Simulation summary

At the r2SCAN with spin–orbit coupling level, CaSn<sub>2</sub>Se<sub>3</sub> (space group Immm) (remark: The undoped crystal's own electrons and holes change the coefficient by 10 μV/K or more up to 10¹⁹ per cm³ at 900 K, and the second set's often at heavier doping and lower temperature too. Those values hang on the gap, and on giving electrons and holes the same relaxation time. r2SCAN usually makes a gap too narrow. HSE06 gives these bands a gap of 0.72 eV) shows an equilibrium electron-hole pair density of the undoped crystal at room temperature of 1.1e+14 per cm³, an equilibrium electron-hole pair density of the undoped crystal at 600 K of 9.3e+16 per cm³ and an equilibrium electron-hole pair density of the undoped crystal at 900 K of 1.4e+18 per cm³.
According to r2SCAN with spin–orbit coupling, AlGeSe (space group R-3m) (remark: The undoped crystal's own electrons and holes change the coefficient by 10 μV/K or more up to 10¹⁸ per cm³ at 900 K, and the second set's often at heavier doping and lower temperature too. Those values hang on the gap, and on giving electrons and holes the same relaxation time. r2SCAN usually makes a gap too narrow. HSE06 gives these bands a gap of 1.27 eV) has an equilibrium electron-hole pair density of the undoped crystal at 600 K of 3.9e+15 per cm³ and an equilibrium electron-hole pair density of the undoped crystal at 900 K of 2e+17 per cm³.
At the r2SCAN with spin–orbit coupling level, W<sub>3</sub>MoS<sub>8</sub> (space group P-6m2) (remark: The undoped crystal's own electrons and holes change the coefficient by 10 μV/K or more up to 10¹⁸ per cm³ at 900 K, and the second set's often at heavier doping and lower temperature too. Those values hang on the gap, and on giving electrons and holes the same relaxation time. r2SCAN usually makes a gap too narrow) shows an equilibrium electron-hole pair density of the undoped crystal at 600 K of 8.6e+15 per cm³ and an equilibrium electron-hole pair density of the undoped crystal at 900 K of 3.5e+17 per cm³.
At the HSE06 with spin–orbit coupling level, La<sub>3</sub>SnO<sub>6</sub> (space group Cmc2<sub>1</sub>) shows an equilibrium electron-hole pair density of the undoped crystal at room temperature of 6.5e+19 per cm³, an equilibrium electron-hole pair density of the undoped crystal at 600 K of 1.3e+20 per cm³ and an equilibrium electron-hole pair density of the undoped crystal at 900 K of 1.9e+20 per cm³.
According to r2SCAN with spin–orbit coupling, HgZn3Se4 (space group Pmn21) has an equilibrium electron-hole pair density of the undoped crystal at 600 K of 4e+14 per cm³ and an equilibrium electron-hole pair density of the undoped crystal at 900 K of 2.6e+16 per cm³.
At the HSE06 with spin–orbit coupling level, BiCdSe<sub>2</sub>I (space group C2/m) shows an equilibrium electron-hole pair density of the undoped crystal at 900 K of 1.2e+16 per cm³.
At the r2SCAN with spin–orbit coupling level, alpha-YSF shows an equilibrium electron-hole pair density of the undoped crystal at 900 K of 1.8e+15 per cm³.
At the r2SCAN with spin–orbit coupling level, NaGe3P3 (space group Pmc21) shows an equilibrium electron-hole pair density of the undoped crystal at 900 K of 1.9e+16 per cm³.
According to HSE06 with spin–orbit coupling, BaRh<sub>2</sub>Ge<sub>2</sub> (space group I4/mmm) has an equilibrium electron-hole pair density of the undoped crystal at room temperature of 2e+21 per cm³, an equilibrium electron-hole pair density of the undoped crystal at 600 K of 2e+21 per cm³ and an equilibrium electron-hole pair density of the undoped crystal at 900 K of 2e+21 per cm³.
According to HSE06 with spin–orbit coupling, Sr<sub>3</sub>AlAs<sub>3</sub> (space group Cmce) has an equilibrium electron-hole pair density of the undoped crystal at 900 K of 7.8e+15 per cm³.
According to r2SCAN with spin–orbit coupling, AgTiO(AsO<sub>4</sub>) (space group C2/c) (remark: The holes are so heavy that they may hop rather than move in bands, which the calculation assumes) has an equilibrium electron-hole pair density of the undoped crystal at 900 K of 1.8e+16 per cm³.
According to HSE06 with spin–orbit coupling, BaAg<sub>2</sub>SiTe<sub>3</sub>Se (space group P1) has an equilibrium electron-hole pair density of the undoped crystal at room temperature of 1.3e+14 per cm³, an equilibrium electron-hole pair density of the undoped crystal at 600 K of 7.6e+16 per cm³ and an equilibrium electron-hole pair density of the undoped crystal at 900 K of 8.5e+17 per cm³.
At the r2SCAN with spin–orbit coupling level, NaMgSb (space group P4/nmm) shows an equilibrium electron-hole pair density of the undoped crystal at 600 K of 2.3e+14 per cm³ and an equilibrium electron-hole pair density of the undoped crystal at 900 K of 3.6e+16 per cm³.
According to HSE06 with spin–orbit coupling, Ba<sub>2</sub>LaZn<sub>2</sub>TaO<sub>8</sub> (space group P4/mmm) has an equilibrium electron-hole pair density of the undoped crystal at 600 K of 3.9e+14 per cm³ and an equilibrium electron-hole pair density of the undoped crystal at 900 K of 3.8e+16 per cm³.
At the HSE06 with spin–orbit coupling level, Zn<sub>2</sub>TeSe (space group R3m) shows an equilibrium electron-hole pair density of the undoped crystal at 600 K of 5e+13 per cm³ and an equilibrium electron-hole pair density of the undoped crystal at 900 K of 6.1e+15 per cm³.
According to r2SCAN with spin–orbit coupling, KSnAs (space group P6<sub>3</sub>mc) (remark: The undoped crystal's own electrons and holes change the coefficient by 10 μV/K or more up to 10¹⁸ per cm³ at 900 K, and the second set's often at heavier doping and lower temperature too. Those values hang on the gap, and on giving electrons and holes the same relaxation time. r2SCAN usually makes a gap too narrow. HSE06 gives these bands a gap of 0.87 eV) has an equilibrium electron-hole pair density of the undoped crystal at 600 K of 1.8e+16 per cm³ and an equilibrium electron-hole pair density of the undoped crystal at 900 K of 4.8e+17 per cm³.
According to r2SCAN with spin–orbit coupling, TaTe<sub>4</sub> (space group P4/mcc) (remark: The undoped crystal's own electrons and holes change the coefficient by 10 μV/K or more up to 10²¹ per cm³ at 300 K, up to 10²¹ at 600 K and up to 10²¹ at 900 K, and the second set's often at heavier doping and lower temperature too. Those values, of which some even have their sign reversed, hang on the overlap, and on giving electrons and holes the same relaxation time. r2SCAN can close a real gap. HSE06 gives these bands no gap) has an equilibrium electron-hole pair density of the undoped crystal at room temperature of 1.1e+21 per cm³, an equilibrium electron-hole pair density of the undoped crystal at 600 K of 1.2e+21 per cm³ and an equilibrium electron-hole pair density of the undoped crystal at 900 K of 1.2e+21 per cm³.
According to r2SCAN with spin–orbit coupling, SrAl<sub>2</sub>Si<sub>2</sub> (space group P-3m1) (remark: The undoped crystal's own electrons and holes change the coefficient by 10 μV/K or more up to 10²⁰ per cm³ at 300 K, up to 10²⁰ at 600 K and up to 10²¹ at 900 K, and the second set's often at heavier doping and lower temperature too. Those values, of which some even have their sign reversed, hang on the overlap, and on giving electrons and holes the same relaxation time. r2SCAN can close a real gap. HSE06 gives these bands no gap) has an equilibrium electron-hole pair density of the undoped crystal at room temperature of 1.5e+20 per cm³, an equilibrium electron-hole pair density of the undoped crystal at 600 K of 1.8e+20 per cm³ and an equilibrium electron-hole pair density of the undoped crystal at 900 K of 2.4e+20 per cm³.
At the HSE06 with spin–orbit coupling level, AgInP2Se6 (space group P-31c) shows an equilibrium electron-hole pair density of the undoped crystal at 900 K of 1.2e+16 per cm³.
At the r2SCAN with spin–orbit coupling level, YMgAl (space group P-62m) (remark: The undoped crystal's own electrons and holes change the coefficient by 10 μV/K or more up to 10²¹ per cm³ at 300 K, up to 10²¹ at 600 K and up to 10²¹ at 900 K, and the second set's often at heavier doping and lower temperature too. Those values, of which some even have their sign reversed, hang on the overlap, and on giving electrons and holes the same relaxation time. r2SCAN can close a real gap. HSE06 gives these bands no gap) shows an equilibrium electron-hole pair density of the undoped crystal at room temperature of 4.1e+20 per cm³, an equilibrium electron-hole pair density of the undoped crystal at 600 K of 4.8e+20 per cm³ and an equilibrium electron-hole pair density of the undoped crystal at 900 K of 6.1e+20 per cm³.
According to r2SCAN with spin–orbit coupling, Sr<sub>2</sub>WN<sub>3</sub> (space group P-1) (remark: The undoped crystal's own electrons and holes change the coefficient by 10 μV/K or more up to 10¹⁹ per cm³ at 900 K, and the second set's often at heavier doping and lower temperature too. Those values, of which some even have their sign reversed, hang on the gap, and on giving electrons and holes the same relaxation time. r2SCAN usually makes a gap too narrow. HSE06 gives these bands a gap of 1.71 eV) has an equilibrium electron-hole pair density of the undoped crystal at 600 K of 5.8e+15 per cm³ and an equilibrium electron-hole pair density of the undoped crystal at 900 K of 4.3e+17 per cm³.
At the r2SCAN with spin–orbit coupling level, Pb<sub>3</sub>O<sub>4</sub> (space group Pbam) shows an equilibrium electron-hole pair density of the undoped crystal at 600 K of 1.6e+14 per cm³ and an equilibrium electron-hole pair density of the undoped crystal at 900 K of 2.3e+16 per cm³.
At the r2SCAN with spin–orbit coupling level, InRhO<sub>3</sub> perovskite (remark: The undoped crystal's own electrons and holes change the coefficient by 10 μV/K or more up to 10¹⁹ per cm³ at 900 K, and the second set's often at heavier doping and lower temperature too. Those values, of which some even have their sign reversed, hang on the gap, and on giving electrons and holes the same relaxation time. r2SCAN usually makes a gap too narrow. HSE06 gives these bands a gap of 2.17 eV) shows an equilibrium electron-hole pair density of the undoped crystal at 600 K of 3.6e+16 per cm³ and an equilibrium electron-hole pair density of the undoped crystal at 900 K of 1.9e+18 per cm³.
According to r2SCAN with spin–orbit coupling, Mg<sub>2</sub>PtSi (space group P6<sub>3</sub>/mmc) (remark: The undoped crystal's own electrons and holes change the coefficient by 10 μV/K or more up to 10²¹ per cm³ at 300 K, up to 10²¹ at 600 K and up to 10²¹ at 900 K, and the second set's often at heavier doping and lower temperature too. Those values hang on the overlap, and on giving electrons and holes the same relaxation time. HSE06 gives these bands no gap) has an equilibrium electron-hole pair density of the undoped crystal at room temperature of 3.1e+21 per cm³, an equilibrium electron-hole pair density of the undoped crystal at 600 K of 3.1e+21 per cm³ and an equilibrium electron-hole pair density of the undoped crystal at 900 K of 3.2e+21 per cm³.